| Compound | Symmetry | Case | Functional | Remark | Result |
|---|---|---|---|---|---|
| 5-coordinated surface site of GaF3 (01-12) | - | ligand transfer F* + BCl3 → Cl* + BFCl2, which hands Cl to a top Ga atom (originally bonded to 5 F; already with 1 Cl in place of as many F), A = 2.01 nm² per surface cell | r2SCAN+rVV10 | this method missed its lab check on barriers; other bonds change too | Ea (relative to an intermediate) 0.32 eV; transition-state energy vs. reactants at infinite separation -0.99 eV; ETS − E_intermediate for the reverse step 0.26 eV |
| low quartz (silicon dioxide) | - | Cd atom occupying a Si lattice site, charge +2, spin 2, about C2 symmetry, nucleus: O with 2 Si at 1.59 to 1.63 Å, 2.47 Å from the atom with the most spin, mean of 2 alike | r2SCAN on HSE06 geometries | a lower, rearranged state exists; the ground state is unsure | electric quadrupole interaction constant eQV_zz/h of O-17 -4.51 MHz; Voronoi spin population of the atom 0.125 electrons |
| zinc(II) oxide | P63mc, hexagonal | V_O at the c-screw threading dislocation along [0001], b = [0001], line direction [0001], lowest-energy core found, one defect every 10.4 Å along the line | r2SCAN meta-GGA | - | core-centre distance of the minimum-energy site, charge +2 1.0 angstrom; excess Voronoi volume, in the undecorated dislocation core, of the lowest-energy site for defect charge +2 -3.3 % |
| SiF3–OSiH3 + H2O (aqueous Si–O cleavage, SiO2 cluster model) | - | no further explicit waters, etchant at 1 mol/L, associative path | ωB97M-V/SMD//B3LYP-D4 | this method missed its lab check | electronic energy of the post-reaction complex with respect to the separated reactants -5.5 kJ mol⁻¹ |
| otherwise uncovered (10-10) surface of AlN | - | reaction Al(CH3)3(g) + NH2* → NH(Al(CH3)2)* + CH4(g) (exchange with a surface group; the two bonds swap partners) at a surface Al atom, H on an adjacent N, 1.23 nm² surface cell | r2SCAN+rVV10 | not checked against measurements | forward reaction barrier from the adsorbed state 1.69 eV; saddle-point energy relative to the separated reactants -0.69 eV; Ea,rev (from adsorbed products) 2.19 eV |
| F in-diffusion saddle point for the Si termination of ZrSi2(021) | - | axes c < a < b, the most weakly bound atom of an adsorbed layer of 9.8 F atoms/nm² (6 per cell), with the others left on the surface, between its most stable site on the surface and that up to 2.58 Å deep | rev-vdW-DF2 | a whole plane shifted sideways, so it may depend on the slab's size; the saddle leads to a state with another adatom moved | maximum host-atom displacement induced by all F atoms in the cell 1.94 angstrom; energy needed to deform the host lattice to accommodate all F atoms in the cell 4.53 eV |
| gaseous RhBr2 | - | name: rhodium dibromide | G0W0@ωB97X-D3(BJ)//ωB97X-D3(BJ) | not checked against measurements | binding energy of occupied level 1 counted down from the HOMO, degenerate levels counted once 10.1 eV; binding energy of occupied level 2 counted down from the HOMO, degenerate levels counted once 10.3 eV; binding energy of occupied level 3 counted down from the HOMO, degenerate levels counted once 10.6 eV; binding energy of occupied level 4 counted down from the HOMO, degenerate levels counted once 10.7 eV; binding energy of occupied level 5 counted down from the HOMO, degenerate levels counted once 11.3 eV; binding energy of occupied level 6 counted down from the HOMO, degenerate levels counted once 11.3 eV |
| gas-phase abstraction MoH2(EtCp)2 + NH2 → MoH(EtCp)2 + NH3 | - | - | ωB97M-V//ωB97X-D3(BJ) | this method missed its lab check on activation energies | enthalpy of the doublet transition state relative to the separated reactants at 298 K -10.8 kJ mol⁻¹ |
| reaction MoCp(CO)2(NO)* + H* → Mo(CO)2(NO)* + CpH* on Mo(111) | - | - | rev-vdW-DF2 | this method missed its lab check; an adsorbate's ring lies on the surface, and has nearly left its metal; the saddle is only one stage's, and another may be higher; DFT didn't follow the whole path | activation energy Ea (reference: reactants adsorbed separately) 1.47 eV |
| BP (F-43m) with Si on 1.56% of the P sites (6.7×10²⁰ cm⁻³) | - | periodic array of neutral dopants, at the undoped r2SCAN lattice | r2SCAN meta-GGA | not checked against measurements | average relative change in lattice parameter for an unconstrained cell 0.035 %; lattice strain Δa/a0 normalised by the number of dopant atoms per unit volume 0.52 Å^3; calculated Eg(strained) − Eg(unstrained) for the dopant-induced lattice strain alone 0.001 eV |
| β-Si3N4(0001) with NH2 and NH coverages of 6.0 and 6.0 nm⁻² | - | etch step (*N)2(*NH)SiCl + Cl2(g) → (*N)(*NH)SiCl2 + *NCl (Cl2 breaking the Si-N back bond (to *N)), 1.50 nm² slab model | r2SCAN+rVV10 | not checked against measurements | adsorption energy E_ads before reaction (negative = exothermic) -0.75 eV; energy of reaction (infinitely separated reactants to product) 2.95 eV; net energy change from non-interacting reactants to product at the preferred site among those tested 2.44 eV |
| RuO4 adsorbed on the Ru(0001) surface precovered with 5.9 × 10^14 CH3/cm² | - | lateral cell area: 1.02 nm² | optB88-vdW//rev-vdW-DF2 | the same calculation in rev-vdW-DF2 missed its lab check on clean surfaces; an adsorbed state may be short-lived; it may split as it lands | adsorption energy E_ads (negative = bound) -4.00 eV |
| rhombohedral YOF | R-3m | Co on Y's site | r2SCAN meta-GGA | - | nearest-neighbour distance dNN of Co (neighbour: O), charge -2 1.92 angstrom; off-center displacement of Co (charge state -2) 1.02 angstrom; nearest-neighbour distance dNN of Co (neighbour: O), charge -3 1.96 angstrom; off-center displacement of Co (charge state -3) 1.27 angstrom |
| hydroxylated α-Al2O3(0001), with 15.3 bridging OH per nm² | - | C atom (in C2H5Al; bonded to 2 H, C and Al) of the adsorbed product of the step O-H* + O-AlEt2* → (O)2AlEt* + C2H6 (earlier: AlEt3 monomer binds at O-H and loses Et as C2H6), coverage 0.73 per nm² | PBEsol ΔSCF on r2SCAN+rVV10 geometries | not checked against measurements; the product may have lower forms | C 1s BE shift from C bound to 2 H, C and Al in gas-phase TEAl -1.55 eV |
| molybdenum mononitride | Pnma, orthorhombic | Ca diffusion by exchange with a vacancy, substituting for Mo, with an Mo vacancy partner, cell setting b < c < a | r2SCAN meta-GGA | not checked against measurements; the perfect host can distort, which makes this less sure; a structure wasn't relaxed in its final electronic state | solute–vacancy binding enthalpy at 0 K (positive when the pair is bound) 0.76 eV |
| pristine tungsten (110) substrate | - | surface W atom (bonded to H and 10 W, and to C of the adsorbate; level with the adsorbate-free surface's top heavy atom; one of 2 alike) beside intact adsorbed MgCp2, coverage 0.88 × 10¹⁴ cm⁻² | r2SCAN on r2SCAN+rVV10 geometries | partly dissociated, with a bond stretched by over 18% | W Bader charge (ground state) 0.18 e; q_Bader(W) with the core hole (hole charge included) -0.42 e |
| reaction Ru(Me-amd)(CO)* → Ru(CO)* + Me-amd* on Al/Ru-terminated RuAl(110) | - | Me-amd: N,N'-dimethylacetamidinate | harmonic transition-state theory on r2SCAN+rVV10//rev-vdW-DF2 | the same calculation in rev-vdW-DF2 missed its lab check on barriers; the slab's lower magnetic state isn't used | log10 of the forward rate coefficient in s⁻¹ at 200 °C 5.4; log10 of the forward rate coefficient in s⁻¹ at 300 °C 6.7; log10 of the forward rate coefficient in s⁻¹ at 400 °C 7.6; log₁₀(k_−1/s⁻¹), reverse step, per site with θ = 1 for each reacting adsorbate, T = 300 °C 11.0 |
| gas-phase silylation Cu(iPr-amd) + SiH2Cl2 → Cu(SiHCl2) + HiPr-amd | - | HiPr-amd: N,N'-diisopropylacetamidine, iPr-amd: N,N'-diisopropylacetamidinate | PBE0-D3(BJ)//ωB97X-D3(BJ) | not checked against measurements; the saddle lies below the separated products | enthalpy of activation at 298 K (singlet pathway, from separated reactants) -48.1 kJ mol⁻¹ |
| GaN (P63mc) at a doping level of 1.2×10²¹ cm⁻³ (2.78% substitution of Ga by Hf) | - | neutral dopants arranged periodically, fixed undoped r2SCAN cell, without spin-orbit interaction | HSE06 on r2SCAN geometries | not checked against measurements | no. of mobile electrons per dopant atom 1; calculated Eg (undoped host) 3.199 eV |
| an O vacancy with added F near the interface of monoclinic HfO2(001) on amorphous SiO2 | - | 0.2 Å into the monoclinic HfO2 from interface 1 | HSE06 hybrid DFT | one site in one model; the defect moves or rebonds away from this site; this method missed its lab check | isotropic Si-29 hyperfine coupling constant of the atom with the largest spin density, charge state 0 -1240.9 MHz |
| low-density amorphous structure of InGaZnO4 at 4.75 grams per cubic centimetre | - | metal with a share of the trapped electrons at interstitial H (charge -1; with two electrons trapped on metals) | LAK ΔSCF on r2SCAN geometries | not checked against measurements; a learned potential made the glass; without the cell's charged background, about 0.2 eV higher per unit of positive charge; some sites may ionize in a larger cell; some sites aren't minima in HSE06; most sites include a lasting rearrangement of the glass; most sites are probably less stable than at charge +1 | mean Ga 2p core-level binding-energy shift over 6 Ga sites (relative to the Ga mean in the defect-free film) -0.80 eV; lowest Ga 2p chemical shift from the mean gallium binding energy in the defect-free film (6 sites where the atom is gallium) -1.07 eV; maximum ΔEB(Ga 2p) over 6 Ga-occupied sites, referenced to the mean for Ga in the defect-free film -0.55 eV |
| gas-phase dissociation Si(OMe)3(acac) → Si(OMe)2(acac) + OCH3 | - | acac: acetylacetonato | PBE0-D3(BJ)//ωB97X-D3(BJ) | not checked against measurements | BDE(0 K) 2.75 eV |
| bare Al(111) | - | O atom (bonded to N, and to Al of the surface) of intact adsorbed N2O, coverage 0.91 per nm² | PBEsol ΔSCF on r2SCAN+rVV10 geometries | its lab check passed, but had no case like this; at best metastable, as a reacted form is lower | binding energy of the O 1s photoemission line (zero at the Fermi level, calibrated using one measured line) 531.31 eV |
| CdTe | F-43m | in uniaxial strain normal to (110), lateral lattice held | r2SCAN meta-GGA | - | minimum acoustic wave modulus ρv_min² (12% strain in tension) 7.9 GPa; minimum acoustic wave modulus ρv_min² (15% strain in tension) 7.0 GPa |